We ran r2SCAN ΔSCF on r2SCAN+rVV10 geometries on a surface Zn atom (bonded to 4 O, and to O of the adsorbate; 1.1 Å below the adsorbate-free surface's top heavy atom; one of 2 alike) beside the adsorbed product of the step OH* + MeOH → OMe* + H2O on hydroxyl-terminated wurtzite ZnO(0001) with bridging OH at a surface density of 5.6 nm⁻² (adsorbate coverage of 0.92 per nm²) (remark: the slab has an unscreened polarization field; the slab's own field lowers the top's lines by roughly 0.2 eV against the substrate's; its calibration, in a metal, may not carry over; the product may have lower forms) and found that its binding energy Eb of the zinc 2p3/2 level with respect to the vacuum level of the surface without adsorbates (calibrated to one measured line) is 1024.49 eV.